At the DFT (PBEsol) level, K2LaRuO6 (space group Fm-3m, no. 225) (remark: without LO-TO splitting) shows a maximum zone-center phonon frequency (no LO-TO splitting) of 792 cm⁻¹. According to HSE06+D3, zirconium trisulfide (space group P21/m, no. 11) (sheared by +2.25% between the [001] and [010] axes) has a ⟨dNN⟩ of 2.320 Å, a shortest Zr–neighbor distance in the first coordination shell of 2.594 Å and a maximum first-shell bond length around zirconium of 2.715 Å. According to DFT (r2SCAN), Sc4Te3Se (space group Cmmm, no. 65) (uniaxial strain ε = -1.2% along [100]) has a lattice parameter along the a axis of 8.109 Å, a unit-cell parameter b of 11.62 Å, a lattice parameter c of 4.118 Å, a mass density of 5.494 g/cm^3, a ⟨dNN⟩ of 2.790 Å and a shortest Sc–neighbor distance in the first coordination shell of 2.671 Å. At the RPA@r2SCAN level, Y2ZrO3 (space group P-3m1, no. 164) shows an enthalpy of formation of -2.81 eV per atom. According to GAM, Ti5Te4 (space group I4/m, no. 87) (uniaxial strain ε = -1% along [110]) (remark: doubtful: the average over energy may be far from the value at the Fermi level itself, and can even change the other way) has a density of electronic states g(E) within roughly 0.2 eV on either side of the Fermi level of 0.797 states/eV per atom. According to RPA@r2SCAN, AgInSe2 (space group P4/mmm) has a total energy with respect to the R-3m-ordered phase of 98.95 meV atom⁻¹. At the DFT-LDA level, Ti2Cu3 (space group P4/nmm, no. 129) (sheared by +3.38% between the [100] and [001] axes) shows a net magnetic moment μ of 0.00 μ_B/atom. According to LAK, BaTa4C6 (space group P4/mmm, no. 123) has a density of electronic states g(E) within roughly 0.4 eV on either side of the Fermi level of 0.460 states/eV per atom.